DFT results

Q: What does PBEsol give for CaPtPb2O6 (space group Cmmm) (+3% uniaxial strain along [100]) (remark: without LO-TO splitting)?
A: The ω_max(Γ) is 594 1/cm.

Task: estimate the HSE06 result for Ga2Al2N3As (space group Cmm2) (on the lattice of Ga2Al2N3P) (remark: without LO-TO splitting).
Answer: ω_max(Γ) 612 1/cm

Task: estimate the PET-OMAD-S (machine-learned potential) result for tetragonal Sc2Y2CAs2 (space group I4/mmm, tetragonal) (remark: without LO-TO splitting).
Answer: ω_max(Γ) 583 1/cm

Task: estimate the r2SCAN result for orthorhombic Na2POF5 (space group Imm2, orthorhombic) (remark: without LO-TO splitting).
Answer: ω_max(Γ) 1075 1/cm